DFT results

1. initially clean Pt(111) after adsorption of 3.7 H atoms per nm², 0.80 nm² cell: r2SCAN+rVV10 (remark: r2SCAN+rVV10's magnetism here may be an artefact) mean net atomic charge (Bader) of added H with 1 Pt neighbours 0.04 e, mean length of the H-Pt bonds formed by added H with Pt coordination number 1 1.542 Å
2. α-AlF3(11-20), ligand transfer F* + Sn(acac)2 → acac* + SnF(acac), which hands acac to a top Al atom (originally bonded to 5 F), 1.39 nm² cell: rev-vdW-DF2//r2SCAN+rVV10 (remark: not checked against measurements) adsorption energy of the unreacted molecule (negative = exothermic) -2.04 eV, net reaction energy including product desorption, relative to the separated reactants -1.57 eV, reaction energy from the separated reactants to the adsorbed products, before desorption -1.50 eV, energy to desorb the gaseous product -0.07 eV
3. pristine Ru(0001), surface Ru atom (bonded to H and 9 Ru, and to C of the adsorbate; level with the adsorbate-free surface's top heavy atom; one of 3 alike) beside reacted (benzene)(1,3-cyclohexadiene)ruthenium (split into C12H13Ru (on Ru) and H (on Ru)), coverage 0.99 per nm²: r2SCAN+rVV10 (remark: other products may be lower) Ru–H bond length 1.95 Å, minimum Ru–Ru bond length 2.57 Å, length of the longest ruthenium–ruthenium bond 2.79 Å, Ru–C bond length to the adsorbate 2.36 Å
4. dissociative electron attachment to gas-phase Rh(PH3) giving Rh⁻ + PH3: CCSD(T)//ωB97X-D3(BJ) (remark: not checked against measurements; an atom's spin-orbit lowering may be too small) thermodynamic threshold (T = 0 K) 0.70 eV